Simulation summary

Ga₃B₅N₄As₄ (Cm), neutral arsenic-on-gallium antisite (next to 1 N), 32-atom cell, μi = μi(pure element); rMS-RPBEl (remark: doubtful: it includes the strain energy of another functional's geometry); defect formation enthalpy ΔHf: 0.92 eV
Pd5CuIn2 (Pbam), neutral N interstitial, 32-atom cell, from the pure elements; PET-OMat-S (machine-learned potential); defect formation enthalpy ΔHf: 2.22 eV
Ca₅GaGe₂ (I4/mcm), silicon-on-germanium substitution, site fraction 1/8; optPBE-vdW; density of electronic states g(E) within roughly 0.4 eV on either side of the Fermi level: 0.655 states/eV per atom
(110) Nb₂CrMn surface (Fm-3m), 10.8 Å slab; DFT-r2SCAN; average nearest-neighbor distance ⟨dNN⟩: 2.645 Å; film thickness measured between the outermost atomic centers: 8.875 Å; shortest interatomic distance: 2.626 Å
Mo4Ni3 (Cmmm), Cr substituting for Mo (15-fold site), 1 in 16; r2SCAN+rVV10 (remark: doubtful: the cells may be in different spin or electronic states, so their differences needn't come from the stated change); density of electronic states g(E) within roughly 0.4 eV on either side of the Fermi level: 0.936 states/eV per atom
La2Pd2In (P4/mbm), (100) surface, 11.7 Å film; MVS; WF: 2.71 eV
Sr3Fe3Si2NbO14 (P321), Sb substituting for Si, 1 in 6; DFT-r2SCAN (remark: not the ground state); computed widest band gap in the vicinity of the Fermi level: 1.560 eV; computed electronic gap between occupied and empty levels: 0.000 eV
(010) AlBN₂ surface (Pc), 16.9 Å slab; DFT-r2SCAN; VBM depth below vacuum: 5.12 eV
RbAgC₂ (P4/mmm), strontium-on-rubidium substitution, site fraction 1/8; PET-MAD-S 1.6 (machine-learned potential); substitutional energy: -1.61 eV
CsMgZn3P3 (Pmm2); DFT-r2SCAN; electron band mass: 0.26 m_0
Sr₂Cu₆As₅ (I4/mmm), neutral copper-on-arsenic antisite (site 2 of 3), simulation box of 26 atoms; HSEsol; density of electronic states g(E) within roughly 0.4 eV on either side of the Fermi level: 0.200 states/eV per atom
BaPdAg₂In₄ (R-3m); PET-MAD-S 1.6 (machine-learned potential) (remark: without LO-TO splitting); highest Γ-point phonon frequency: 140 cm-1
Ag₅Cu₄ (P-3m1), neutral silver monovacancy (site 3 of 3), 36-atom cell, Cu-rich growth conditions; DFT-PBEsol; defect formation enthalpy ΔHf: 1.02 eV
Ni3PtSi4 (Pm); PET-OMat-S (machine-learned potential); atomic volume: 13.0 Å3/atom
MnNiSe₃ (R-3); DFT (LDA) (remark: not the ground state; doubtful: it includes the strain energy of another functional's geometry); ΔHf: -0.25 eV/atom
(110) Ag₄SnSb surface (P4/mmm), 5.2 Å slab; r2SCAN+D3(BJ); WF: 4.50 eV